DFT results

With r²SCAN, we obtain for a Ga atom (bonded to 4 O at 1.80 to 1.91 Å) in amorphous In-Ga-Zn-O (In:Ga:Zn = 1:3:2) (defect-free, melt-quenched sample 8) (remark: such values missed their lab check; a learned potential made the glass) a quadrupole interaction constant C_Q of the ⁷¹Ga nucleus of 21.3 MHz and an EFG asymmetry parameter η of 0.46.